Calculated properties

Task: estimate the DFT-PBEsol result for MnSi2 (space group I4/mcm, #140).
Answer: DOS within ~0.2 eV of EF 0.637 states/eV per atom

Q: What does DFT-PBE give for a sheet of TiHfS2Se2 (remark: doubtful)?
A: The DOS within ~0.2 eV of EF is 0.097 states/eV per atom.

Q: What does DFT-PBEsol give for Heusler Rh2CuSn (+3.6% biaxial strain in the (001) plane)?
A: The DOS within ~0.2 eV of EF is 0.376 states/eV per atom, the average band velocity magnitude at EF is 5.432 10⁵ m/s, the E_strain is 22.54 meV/atom and the mean in-plane stress σ∥ (positive = tensile) is 7.246 GPa.

Q: What does LAK give for W4Mo3 (space group Fmmm, #69) (+0.5% biaxial strain in the (001) plane)?
A: The DOS within ~0.2 eV of EF is 0.436 states/eV per atom, the E_strain is 1.138 meV/atom and the mean in-plane stress σ∥ (positive = tensile) is 2.447 GPa.